Simulation summary

| compound | case | method | remark | result |
|---|---|---|---|---|
| W(110) surface, no adsorbates or surface termination groups | reaction Ti(NMe2)4 → Ti(NMe2)3* + NMe2* (dissociative adsorption), 1.13 nm² surface cell | r²SCAN+rVV10 | this method missed its lab check on barriers | activation energy from the adsorbed state 0.54 eV; ΔE‡ measured from the infinitely separated reactants -3.30 eV; reverse activation barrier Ea(rev) 0.22 eV |
| proton bonded to O at the 180° domain wall on (100) in polar orthorhombic (Pca2₁) HfO2 | with the tetragonal pattern reversed and the polar layers in register, charge +1, defect at (0.25, 0.75, 0.25) of the non-polar parent's cell, 3-fold O site, one defect per 51 Å² of wall, wall moving with oxygen crossing the cation plane | r²SCAN on r²SCAN+rVV10 geometries | not checked against measurements | pristine-wall migration barrier for the same area of wall 0.090 eV |